DFT results

Within r²SCAN, SrCa<sub>3</sub>Ag<sub>4</sub> (P4/mmm, no. 123) is found to have an ε<sub>2</sub>^inter(3 eV) of 4.5 and an ε<sub>2</sub>^inter(5 eV) of 2.8.
KPb<sub>2</sub> (P6<sub>3</sub>/mmc, no. 194) was studied in r²SCAN, where its ε<sub>2</sub>^inter(3 eV) equals 7.6 and its ε<sub>2</sub>^inter(5 eV) equals 3.9.
Within r²SCAN, LaRh<sub>3</sub>Zn<sub>2</sub> (P6/mmm, no. 191) is found to have an ε<sub>2</sub>^inter(3 eV) of 10 and an ε<sub>2</sub>^inter(5 eV) of 6.4.
Within r²SCAN, Ba<sub>2</sub>SrGa<sub>2</sub> (P-3m1, no. 164) is found to have an ε<sub>2</sub>^inter(3 eV) of 5.8 and an ε<sub>2</sub>^inter(5 eV) of 3.3.
MgCu<sub>2</sub>Ge (Cmcm, no. 63) was studied in r²SCAN, where its ε<sub>2</sub>^inter(3 eV) equals 11 and its ε<sub>2</sub>^inter(5 eV) equals 6.2.
Within r²SCAN, TiIr<sub>2</sub>Zn (Fm-3m, no. 225) is found to have an ε<sub>2</sub>^inter(0.5 eV) of 22, an ε<sub>2</sub>^inter(0.75 eV) of 20, an ε<sub>2</sub>^inter(1 eV) of 28, an ε<sub>2</sub>^inter(1.25 eV) of 35, an ε<sub>2</sub>^inter(1.5 eV) of 36 and an ε<sub>2</sub>^inter(2 eV) of 32.
Sc<sub>3</sub>Pd<sub>2</sub>Pt (P-3m1, no. 164) was studied in r²SCAN, where its ε<sub>2</sub>^inter(0.5 eV) equals 46, its ε<sub>2</sub>^inter(0.75 eV) equals 19, its ε<sub>2</sub>^inter(1 eV) equals 11, its ε<sub>2</sub>^inter(1.25 eV) equals 10, its ε<sub>2</sub>^inter(1.5 eV) equals 8.2 and its ε<sub>2</sub>^inter(2 eV) equals 5.4.
Zr2Co2Au (P4/mbm) was studied in r²SCAN, where its ε<sub>2</sub>^inter(0.5 eV) equals 64, its ε<sub>2</sub>^inter(0.75 eV) equals 30, its ε<sub>2</sub>^inter(1 eV) equals 30, its ε<sub>2</sub>^inter(1.25 eV) equals 31, its ε<sub>2</sub>^inter(1.5 eV) equals 26 and its ε<sub>2</sub>^inter(2 eV) equals 26.
Ge<sub>2</sub>AsTe<sub>3</sub> (Immm, no. 71) was studied in r2SCAN+rVV10, where its ε<sub>2</sub>^inter(0.5 eV) equals 63, its ε<sub>2</sub>^inter(0.75 eV) equals 99, its ε<sub>2</sub>^inter(1 eV) equals 147, its ε<sub>2</sub>^inter(1.25 eV) equals 83, its ε<sub>2</sub>^inter(1.5 eV) equals 54 and its ε<sub>2</sub>^inter(2 eV) equals 25.
Within r²SCAN, TaNb5Rh2 (P-4m2) is found to have an ε<sub>2</sub>^inter(0.5 eV) of 101, an ε<sub>2</sub>^inter(0.75 eV) of 80, an ε<sub>2</sub>^inter(1 eV) of 60, an ε<sub>2</sub>^inter(1.25 eV) of 54, an ε<sub>2</sub>^inter(1.5 eV) of 54 and an ε<sub>2</sub>^inter(2 eV) of 36.
Within r²SCAN, MgIn2 (Immm) is found to have an ε<sub>2</sub>^inter(3 eV) of 4.6 and an ε<sub>2</sub>^inter(5 eV) of 0.84.
Within r²SCAN, Sr<sub>2</sub>ScS<sub>3</sub> (P-3m1, no. 164) is found to have an ε<sub>2</sub>^inter(0.5 eV) of 0.05, an ε<sub>2</sub>^inter(0.75 eV) of 0.43, an ε<sub>2</sub>^inter(1 eV) of 11, an ε<sub>2</sub>^inter(1.25 eV) of 9.3, an ε<sub>2</sub>^inter(1.5 eV) of 3.6 and an ε<sub>2</sub>^inter(2 eV) of 0.80.
TiTaPdPt (P4mm) was studied in r²SCAN, where its ε<sub>2</sub>^inter(0.5 eV) equals 44, its ε<sub>2</sub>^inter(0.75 eV) equals 41, its ε<sub>2</sub>^inter(1 eV) equals 42, its ε<sub>2</sub>^inter(1.25 eV) equals 37, its ε<sub>2</sub>^inter(1.5 eV) equals 28 and its ε<sub>2</sub>^inter(2 eV) equals 23.
Ta2PtS5 (Cmcm) was studied in r2SCAN+rVV10, where its ε<sub>2</sub>^inter(3 eV) equals 9.0 and its ε<sub>2</sub>^inter(5 eV) equals 6.7.
La<sub>4</sub>Bi<sub>3</sub>N<sub>2</sub> (C2/m, no. 12) was studied in r2SCAN+rVV10, where its ε<sub>2</sub>^inter(3 eV) equals 9.6 and its ε<sub>2</sub>^inter(5 eV) equals 8.8.
Pd<sub>6</sub>In<sub>5</sub>Sn (Cmmm, no. 65) was studied in r²SCAN, where its ε<sub>2</sub>^inter(0.5 eV) equals 47, its ε<sub>2</sub>^inter(0.75 eV) equals 17, its ε<sub>2</sub>^inter(1 eV) equals 15, its ε<sub>2</sub>^inter(1.25 eV) equals 13, its ε<sub>2</sub>^inter(1.5 eV) equals 9.1 and its ε<sub>2</sub>^inter(2 eV) equals 10.
Ba<sub>4</sub>Ag (Pm-3m, no. 221) was studied in r²SCAN, where its ε<sub>2</sub>^inter(3 eV) equals 1.8 and its ε<sub>2</sub>^inter(5 eV) equals 1.5.
Within r²SCAN, CeAm2O6 (P-3m1) is found to have an ε<sub>2</sub>^inter(0.5 eV) of 9.6, an ε<sub>2</sub>^inter(0.75 eV) of 8.0, an ε<sub>2</sub>^inter(1 eV) of 2.1, an ε<sub>2</sub>^inter(1.25 eV) of 4.9, an ε<sub>2</sub>^inter(1.5 eV) of 5.7 and an ε<sub>2</sub>^inter(2 eV) of 1.2.
Within r²SCAN, Sc<sub>4</sub>Au<sub>3</sub>Sn (R-3m, no. 166) is found to have an ε<sub>2</sub>^inter(3 eV) of 13 and an ε<sub>2</sub>^inter(5 eV) of 9.7.
Within r²SCAN, Y<sub>2</sub>RuPt<sub>3</sub>Al<sub>4</sub> (P-4m2, no. 115) is found to have an ε<sub>2</sub>^inter(3 eV) of 7.9 and an ε<sub>2</sub>^inter(5 eV) of 6.8.
Within r²SCAN, rock-salt TaC (Fm-3m) is found to have an ε<sub>2</sub>^inter(0.5 eV) of 19, an ε<sub>2</sub>^inter(0.75 eV) of 10, an ε<sub>2</sub>^inter(1 eV) of 9.9, an ε<sub>2</sub>^inter(1.25 eV) of 13, an ε<sub>2</sub>^inter(1.5 eV) of 9.8 and an ε<sub>2</sub>^inter(2 eV) of 8.3.
ErAgSn (P-62m) was studied in r²SCAN, where its ε<sub>2</sub>^inter(3 eV) equals 19 and its ε<sub>2</sub>^inter(5 eV) equals 7.2.
Within r²SCAN, CuCo2Se4 (C2/m) is found to have an ε<sub>2</sub>^inter(0.5 eV) of 18, an ε<sub>2</sub>^inter(0.75 eV) of 24, an ε<sub>2</sub>^inter(1 eV) of 24, an ε<sub>2</sub>^inter(1.25 eV) of 25, an ε<sub>2</sub>^inter(1.5 eV) of 19 and an ε<sub>2</sub>^inter(2 eV) of 23.
Within r²SCAN, PtCuAg (P3m1, no. 156) is found to have an ε<sub>2</sub>^inter(3 eV) of 9.3 and an ε<sub>2</sub>^inter(5 eV) of 5.2.
Within r2SCAN+rVV10, CsHgPo (Immm, no. 71) is found to have an ε<sub>2</sub>^inter(3 eV) of 8.0 and an ε<sub>2</sub>^inter(5 eV) of 3.6.
BiIn<sub>2</sub>SnTe<sub>4</sub> (P2/m, no. 10) was studied in r2SCAN+rVV10, where its ε<sub>2</sub>^inter(0.5 eV) equals 27, its ε<sub>2</sub>^inter(0.75 eV) equals 19, its ε<sub>2</sub>^inter(1 eV) equals 30, its ε<sub>2</sub>^inter(1.25 eV) equals 48, its ε<sub>2</sub>^inter(1.5 eV) equals 48 and its ε<sub>2</sub>^inter(2 eV) equals 36.
Within r²SCAN, Sr<sub>3</sub>Cu<sub>9</sub>Ga<sub>2</sub> (Immm, no. 71) is found to have an ε<sub>2</sub>^inter(3 eV) of 6.2 and an ε<sub>2</sub>^inter(5 eV) of 4.4.
La4GeSe3 (I4/mmm) was studied in r2SCAN+rVV10, where its ε<sub>2</sub>^inter(0.5 eV) equals 10, its ε<sub>2</sub>^inter(0.75 eV) equals 5.9, its ε<sub>2</sub>^inter(1 eV) equals 3.1, its ε<sub>2</sub>^inter(1.25 eV) equals 4.3, its ε<sub>2</sub>^inter(1.5 eV) equals 5.8 and its ε<sub>2</sub>^inter(2 eV) equals 6.0.
Within r2SCAN+rVV10, BaZrZnAs<sub>3</sub> (P2<sub>1</sub>/m, no. 11) is found to have an ε<sub>2</sub>^inter(0.5 eV) of 27, an ε<sub>2</sub>^inter(0.75 eV) of 19, an ε<sub>2</sub>^inter(1 eV) of 13, an ε<sub>2</sub>^inter(1.25 eV) of 11, an ε<sub>2</sub>^inter(1.5 eV) of 10 and an ε<sub>2</sub>^inter(2 eV) of 8.0.
CaCrAs<sub>2</sub> (R-3m, no. 166) was studied in r²SCAN, where its ε<sub>2</sub>^inter(3 eV) equals 9.9 and its ε<sub>2</sub>^inter(5 eV) equals 8.4.
Sc<sub>2</sub>Ni<sub>2</sub>Zn (Immm, no. 71) was studied in r²SCAN, where its ε<sub>2</sub>^inter(3 eV) equals 15 and its ε<sub>2</sub>^inter(5 eV) equals 6.5.
Within r²SCAN, Y<sub>6</sub>C<sub>2</sub>AsSe<sub>3</sub> (C2/m, no. 12) is found to have an ε<sub>2</sub>^inter(3 eV) of 5.3 and an ε<sub>2</sub>^inter(5 eV) of 8.1.